Computed values

- dissociation of CH2OH* into CH2* and OH* on Mo/N-terminated β-Mo2N(001): harmonic transition-state theory on rev-vdW-DF2 (remark: this method missed its lab check on barriers; the program warned about an electronic state) lg(k_fwd/s⁻¹) at 200 °C 8.6, lg(k_fwd/s⁻¹) at 300 °C 9.3, lg(k_fwd/s⁻¹) at 400 °C 9.9
- *(CH3)3CN → *CH3C(CH2)(CH3)N + *H on Mo(110) predosed with chlorine to 7.1 atoms nm⁻², slab area 1.12 × 10⁻¹⁴ cm² per cell: harmonic transition-state theory on RPBE//rev-vdW-DF2 (remark: the layer rearranges into a higher form than its reference, and a lower one may exist) lg(k_fwd/s⁻¹) at 200 °C 2.4, lg(k_fwd/s⁻¹) at 300 °C 4.2, lg(k_fwd/s⁻¹) at 400 °C 5.4, base-10 logarithm of the per-site reverse rate constant in s⁻¹ at 300 °C and unit coverages 9.7
- surface reaction CCCCC_ads → CCC_ads + C2_ads on Mo3Si(110), Si termination: harmonic transition-state theory on r2SCAN+rVV10//rev-vdW-DF2 (remark: the same calculation in rev-vdW-DF2 missed its lab check on barriers; the barrier may be far too high, as the path may not begin at the reactant's lowest pose) lg(k_fwd/s⁻¹) at 200 °C -3.1, lg(k_fwd/s⁻¹) at 300 °C -0.2, lg(k_fwd/s⁻¹) at 400 °C 1.8, base-10 logarithm of the per-site reverse rate constant in s⁻¹ at 300 °C and unit coverages 4.3
- reaction Ru(chd)(CO)3* → Ru(CO)3* + chd* on Ru(0001) precovered with 1.3 chd per nm², 1.59 nm² cell, chd: 1,3-cyclohexadiene: harmonic transition-state theory on optB88-vdW//rev-vdW-DF2 (remark: the same calculation in rev-vdW-DF2 missed its lab check on clean surfaces' barriers; the search may have missed a lower arrangement of the layer; may be too fast, as any rise to the separated fragments isn't counted) lg(k_fwd/s⁻¹) at 200 °C 3.4, lg(k_fwd/s⁻¹) at 300 °C 5.4, lg(k_fwd/s⁻¹) at 400 °C 6.7, log10 γ (reaction probability per gas-phase collision with the surface, no blocking by the layer, 300 °C) 0.0
- reaction of adsorbed AlH(CH3)2Cl with adsorbed TiCl3 to give adsorbed Al(CH3)2Cl and adsorbed TiHCl3 on Al-terminated γ-TiAl(110): harmonic transition-state theory on r2SCAN+rVV10//rev-vdW-DF2 (remark: the same calculation in rev-vdW-DF2 missed its lab check on barriers; a bond is so stretched that an adsorbate may be little more than its pieces; the energy of spin polarization is rev-vdW-DF2's; the barrier may be far too high, as the path may not begin at the reactant's lowest pose; the path may not begin at the reactant's pose; no saddle, as the path falls straight to the products; the slab's lower magnetic state isn't used) base-10 logarithm of the per-site forward rate constant in s⁻¹ at 200 °C and unit coverages 6.3, base-10 logarithm of the per-site forward rate constant in s⁻¹ at 300 °C and unit coverages 7.4, base-10 logarithm of the per-site forward rate constant in s⁻¹ at 400 °C and unit coverages 8.2
- CH2CH2OH(a) → CH2CHOH(a) + H(a) on the Co(0001) facet: harmonic transition-state theory on RPBE//rev-vdW-DF2 lg(k_fwd/s⁻¹) at 200 °C 8.1, lg(k_fwd/s⁻¹) at 300 °C 8.9, lg(k_fwd/s⁻¹) at 400 °C 9.5, base-10 logarithm of the per-site reverse rate constant in s⁻¹ at 300 °C and unit coverages 6.6
- surface reaction CH2OH_ads → CH2_ads + OH_ads on TaSi2(10-12), Si termination: harmonic transition-state theory on r2SCAN+rVV10//rev-vdW-DF2 (remark: the same calculation in rev-vdW-DF2 missed its lab check on barriers) lg(k_fwd/s⁻¹) at 200 °C 5.0, lg(k_fwd/s⁻¹) at 300 °C 6.5, lg(k_fwd/s⁻¹) at 400 °C 7.5
- CH2CHCCH2(a) → CH2CHCCH(a) + H(a) on the Ir(211) facet: harmonic transition-state theory on optB88-vdW//rev-vdW-DF2 (remark: the same calculation in rev-vdW-DF2 missed its lab check on barriers) lg(k_fwd/s⁻¹) at 200 °C 7.1, lg(k_fwd/s⁻¹) at 300 °C 8.1, lg(k_fwd/s⁻¹) at 400 °C 8.8, base-10 logarithm of the per-site reverse rate constant in s⁻¹ at 300 °C and unit coverages 4.2
- reaction Ta(Cp)* → Ta* + (Cp)* on Al-terminated Al3Ta(110): harmonic transition-state theory on r2SCAN+rVV10//rev-vdW-DF2 (remark: the same calculation in rev-vdW-DF2 missed its lab check on barriers) lg(k_fwd/s⁻¹) at 200 °C -18.6, lg(k_fwd/s⁻¹) at 300 °C -13.1, lg(k_fwd/s⁻¹) at 400 °C -9.2, base-10 logarithm of the per-site reverse rate constant in s⁻¹ at 300 °C and unit coverages 8.0
- the reaction Rh(C2H4)2(Cp)* → Rh(C2H4)(Cp)* + C2H4* on Si-terminated MnP-type RhSi(011) (axes b < a < c): harmonic transition-state theory on rev-vdW-DF2 (remark: this method missed its lab check on barriers) lg(k_fwd/s⁻¹) at 200 °C 8.7, lg(k_fwd/s⁻¹) at 300 °C 9.7, lg(k_fwd/s⁻¹) at 400 °C 10.4, base-10 logarithm of the per-site reverse rate constant in s⁻¹ at 300 °C and unit coverages -4.9, reactive sticking coefficient at 300 °C (log10) -0.6
- the reaction Rh(EtCp)* + H* → Rh* + EtCpH* on Rh(111), EtCpH: 1-ethylcyclopentadiene: harmonic transition-state theory on optB88-vdW//rev-vdW-DF2 (remark: the same calculation in rev-vdW-DF2 missed its lab check on barriers; the saddle is only one stage's, and another may be higher; DFT didn't follow the whole path) base-10 logarithm of the per-site forward rate constant in s⁻¹ at 200 °C and unit coverages -1.8, base-10 logarithm of the per-site forward rate constant in s⁻¹ at 300 °C and unit coverages 0.8, base-10 logarithm of the per-site forward rate constant in s⁻¹ at 400 °C and unit coverages 2.7, base-10 logarithm of the per-site reverse rate constant in s⁻¹ at 300 °C and unit coverages 9.2
- surface reaction SiICH2CHCH2_ads → CH2CHCH2_ads + SiI_ads on CoSi2(111), Si termination: harmonic transition-state theory on rev-vdW-DF2 (remark: this method missed its lab check on barriers) lg(k_fwd/s⁻¹) at 200 °C 0.9, lg(k_fwd/s⁻¹) at 300 °C 3.1, lg(k_fwd/s⁻¹) at 400 °C 4.6, base-10 logarithm of the per-site reverse rate constant in s⁻¹ at 300 °C and unit coverages 3.4
- TiI3* → TiI2* + I* on C49 TiSi2(021) (Si-terminated, a < c < b setting): harmonic transition-state theory on r2SCAN+rVV10//rev-vdW-DF2 (remark: the same calculation in rev-vdW-DF2 missed its lab check on barriers) lg(k_fwd/s⁻¹) at 200 °C 9.4, lg(k_fwd/s⁻¹) at 300 °C 10.0, lg(k_fwd/s⁻¹) at 400 °C 10.3, base-10 logarithm of the per-site reverse rate constant in s⁻¹ at 300 °C and unit coverages 5.7
- dissociation step *CCHCO → *CHC + *CO on the (111) facet of Ni: harmonic transition-state theory on optB88-vdW//rev-vdW-DF2 (remark: the same calculation in rev-vdW-DF2 missed its lab check on barriers) lg(k_fwd/s⁻¹) at 200 °C 8.8, lg(k_fwd/s⁻¹) at 300 °C 9.7, lg(k_fwd/s⁻¹) at 400 °C 10.3, base-10 logarithm of the per-site reverse rate constant in s⁻¹ at 300 °C and unit coverages 0.2
- Al(CH3)2* + NiCl2* → Al(CH3)2Cl* + NiCl* on NiAl(110) (Al/Ni termination): harmonic transition-state theory on optB88-vdW//rev-vdW-DF2 (remark: the same calculation in rev-vdW-DF2 missed its lab check on barriers; the saddle is only one stage's, and another may be higher; DFT didn't follow the whole path) base-10 logarithm of the per-site forward rate constant in s⁻¹ at 200 °C and unit coverages 7.9, base-10 logarithm of the per-site forward rate constant in s⁻¹ at 300 °C and unit coverages 8.5, base-10 logarithm of the per-site forward rate constant in s⁻¹ at 400 °C and unit coverages 9.0, base-10 logarithm of the per-site reverse rate constant in s⁻¹ at 300 °C and unit coverages 8.4
- cyclo[CH(CH3)CH2CH2CH2CH2]_ads → cyclo[C(CH3)CH2CH2CH2CH2]_ads + H_ads at the platinum (111) surface: harmonic transition-state theory on r2SCAN+rVV10//rev-vdW-DF2 (remark: the same calculation in rev-vdW-DF2 missed its lab check on barriers) lg(k_fwd/s⁻¹) at 200 °C 5.8, lg(k_fwd/s⁻¹) at 300 °C 7.0, lg(k_fwd/s⁻¹) at 400 °C 7.8, base-10 logarithm of the per-site reverse rate constant in s⁻¹ at 300 °C and unit coverages 4.8, reactive sticking coefficient at 300 °C (log10) -1.1
- decomposition of chemisorbed or physisorbed CHOH to surface-bound COH and H on Ni/Si-terminated NiSi(111): harmonic transition-state theory on RPBE//rev-vdW-DF2 lg(k_fwd/s⁻¹) at 200 °C 5.6, lg(k_fwd/s⁻¹) at 300 °C 7.0, lg(k_fwd/s⁻¹) at 400 °C 8.0, base-10 logarithm of the per-site reverse rate constant in s⁻¹ at 300 °C and unit coverages 6.3
- the reaction CCN* → C2* + N* on Si-terminated tetragonal MoSi2(112): harmonic transition-state theory on rev-vdW-DF2 (remark: this method missed its lab check on barriers; a much lower path may exist) lg(k_fwd/s⁻¹) at 200 °C -5.1, lg(k_fwd/s⁻¹) at 300 °C -2.0, lg(k_fwd/s⁻¹) at 400 °C 0.2
- the reaction HMe-amd* → Me-amd* + H* on Al/Ir-terminated IrAl(110), HMe-amd: N,N'-dimethylacetamidine, Me-amd: N,N'-dimethylacetamidinate: harmonic transition-state theory on RPBE//rev-vdW-DF2 lg(k_fwd/s⁻¹) at 200 °C 13.0, lg(k_fwd/s⁻¹) at 300 °C 13.1, lg(k_fwd/s⁻¹) at 400 °C 13.1, base-10 logarithm of the per-site reverse rate constant in s⁻¹ at 300 °C and unit coverages 4.2, reactive sticking coefficient at 300 °C (log10) -7.1
- step in which adsorbed Sc(CH3)Cl2 and adsorbed H react to give adsorbed ScCl2 and adsorbed CH4 on Al/Sc-terminated Al3Sc(111): harmonic transition-state theory on r2SCAN+rVV10//rev-vdW-DF2 (remark: the same calculation in rev-vdW-DF2 missed its lab check on barriers; the saddle is only one stage's, and another may be higher; DFT didn't follow the whole path) base-10 logarithm of the per-site forward rate constant in s⁻¹ at 200 °C and unit coverages 4.5, base-10 logarithm of the per-site forward rate constant in s⁻¹ at 300 °C and unit coverages 6.1, base-10 logarithm of the per-site forward rate constant in s⁻¹ at 400 °C and unit coverages 7.2, base-10 logarithm of the per-site reverse rate constant in s⁻¹ at 300 °C and unit coverages 6.0